DFT results

## PbMg2O4 (Fd-3m, No. 227)
r2SCAN results
ΔEf: -2.1 eV atom⁻¹

## AgCuCdSiSe4 (I-4, No. 82)
r2SCAN results
ΔEf: -0.5 eV atom⁻¹

## Cu5FeSc2Ga4O13 (P-6m2, No. 187)
r2SCAN+U results
mean atomic volume: 12 Å^3/atom

## Pd7Se2 (P2_1/c, No. 14)
r2SCAN results
net spin moment: 0.0 μ_B/atom

## ZnFeInO4 (P2/m, No. 10)
r2SCAN+U results
density ρ: 6.00 g/cc

## SrLuAgTe3 (Cmcm, No. 63)
r2SCAN+rVV10 results
net spin moment: 0.0 μ_B/atom

## AlPO4 (C2/m)
r2SCAN results
density ρ: 3.48 g/cc
formation energy with respect to competing phases: 81 meV atom⁻¹
cohesive energy (E_coh): 5.84 eV atom⁻¹
measured: AlPO4 (berlinite (α-quartz type), P3121): density 2.618 g/cm³ (298 K, X-ray diffraction)

## Li3NbO3 (Pm, No. 6)
r2SCAN results
mean atomic volume: 9 Å^3/atom